First-principles data

[DFT-r2SCAN] 2H-MoS2 (P6_3/mmc), Bi incorporated on the Mo sublattice, +1% biaxial strain in the (0001) plane, 1/8 doping: calculated gap between filled and empty levels = 0.000 eV
[HSE06@PBE] Al1 B3 N2 P2 (Cm), neutral missing B atom (site 1 of 3), 32-site supercell: calculated gap between filled and empty levels = 0.941 eV, net spin moment of the cell = 0.999 μB, largest spin moment on one atom = 0.216 μB
[PBE+D3(BJ)] Cd4 S1 Se3 (P3m1), Bi incorporated on the Se sublattice (site 2 of 3), 1 in every 12 substituted (remark: doubtful: the moment doesn't fit the electron count, so bands are partly filled on this k-mesh): calculated gap between filled and empty levels = 0.000 eV
[LDA (VWN)] ε-FeSi (P213): calculated gap between filled and empty levels = 0.115 eV
[PBEsol+D3(BJ)] Hg6 S1 Se2 Te3 (P3m1): calculated gap between filled and empty levels = 0.000 eV
[DFT-HSE06] F6 V1 Zr1 (I4/mmm), neutral Zr-on-vanadium antisite, 32-site supercell: calculated gap between filled and empty levels = 0.000 eV, net spin moment of the cell = 1 μB, largest spin moment on one atom = 2.232 μB
[DFT (LDA)] Al4 As3 P1 (Pmm2), Pb incorporated on the Al sublattice (next to 4 As), Pb doping level: 25%: calculated gap between filled and empty levels = 0.000 eV
[DFT-PBEsol] Fe1 K1 Se2 (C2/c), neutral missing Fe atom, 32-site supercell: calculated gap between filled and empty levels = 0.095 eV
[DFT-HSE06] Cs1 Li3 S2 (P-3m1), P incorporated on the S sublattice, 1 in every 12 substituted: calculated gap between filled and empty levels = 1.358 eV, net spin moment of the cell = 1 μB, largest spin moment on one atom = 0.373 μB
[PBE+D4] CuAlTe2 (P3m1), Cl substituting for Te (next to 3 Al and 1 Cu), 25% Cl: calculated gap between filled and empty levels = 0.000 eV
[PBE0] Al1 N2 Sc1 (R3m), C incorporated on the N sublattice (next to 3 Al and 1 Sc), 1 in every 14 substituted: calculated gap between filled and empty levels = 3.184 eV, net spin moment of the cell = 1 μB, largest spin moment on one atom = 0.376 μB
[DFT-HSE06] Mo2 S2 Se1 Te1 (P3m1), Al incorporated on the Mo sublattice (site 4 of 4), 1 in every 12 substituted: calculated gap between filled and empty levels = 0.000 eV